* reconstructed, initially unterminated m-HfO₂(001) with 2 Br substituting for each O (0.9 per nm²), recoil ejection of HfBr from the surface, kick along the outward normal to the entire HfBr group with the ligands it shares with neighbours, 5 Hf–O and 2 Br–Hf surface bonds, Hf 1.92 Å beneath the top atom, cell area 1.06 nm², 0 K: HSE06 on r2SCAN geometries (remark: not checked against measurements) unrelaxed removal energy of neutral HfBr (all atoms fixed) 21.34 eV